Within HSE06, ZnGaAlSe2TeS (space group P1) is found to have a theoretical VBM–CBM gap of 2.43 eV.

monoclinic Hf$_{3}$Ta$_{2}$N$_{5}$ (space group C2/m, no. 12) (+3.6% (001) biaxial strain, out-of-plane dimension fixed) was studied in PBEsol, where its theoretical VBM–CBM gap equals 0.00 eV.

C13H16Ru (space group P212121) was studied in HISS, where its theoretical VBM–CBM gap equals 4.54 eV.

Within HSE03, monoclinic Cu$_{2}$HfZr$_{2}$S$_{8}$ (space group C2/m, no. 12) is found to have a theoretical VBM–CBM gap of 0.00 eV.

pyrite-type GeN$_{2}$ was studied in r2SCANh, where its theoretical VBM–CBM gap equals 3.81 eV.

Within r2SCAN+SOC, tetragonal SrLa$_{3}$Mg$_{4}$ (space group I4$_{1}$/amd, no. 141) is found to have a theoretical VBM–CBM gap of 0.00 eV.

W3Ge4 (space group I4/mmm) was studied in HSE06, where its theoretical VBM–CBM gap equals 0.00 eV.

Experiment gives Ar (Fm-3m) a band gap of 14.2 eV (fcc). face-centered cubic argon was studied in MS2, where its theoretical VBM–CBM gap equals 9.31 eV.

Within r2SCANh, tetragonal Ta$_{2}$FeSi$_{2}$ (space group P4/mbm, no. 127) (at 4 GPa) (remark: doubtful) is found to have a theoretical VBM–CBM gap of 0.37 eV.

Within sX-LDA, Sr2CuO2I (space group R-3m) (-1.6% biaxial strain in the (0001) plane) is found to have a theoretical VBM–CBM gap of 3.54 eV.

orthorhombic Ba$_{3}$ZrTi$_{2}$O$_{9}$ (space group Amm2, no. 38) (+1% (001) biaxial strain, out-of-plane dimension fixed) was studied in GW (G0W0 from r2SCAN), where its theoretical VBM–CBM gap equals 3.63 eV.

Within HSE06+D3(BJ), triclinic C$_{6}$H$_{12}$N$_{4}$O$_{8}$Sn (space group P$\bar{1}$, no. 2) is found to have a theoretical VBM–CBM gap of 4.10 eV.

Within AM05, rhombohedral Ta$_{2}$Al$_{3}$Ti$_{2}$ (space group R$\bar{3}$m, no. 166) is found to have a theoretical VBM–CBM gap of 0.00 eV.

Within mTASK, trigonal Sb$_{2}$AlPAs$_{2}$ (space group P3m1, no. 156) (at 3 GPa) is found to have a theoretical VBM–CBM gap of 0.00 eV.

orthorhombic CrAs$_{2}$ (chromium diarsenide) (space group Pnn2, no. 34) (at 10 GPa) was studied in PBEsol+DMFT, where its theoretical VBM–CBM gap equals 0.00 eV.

Within HLE17, cubic Ir$_{7}$Co (space group Fm$\bar{3}$m, no. 225) is found to have a theoretical VBM–CBM gap of 0.00 eV.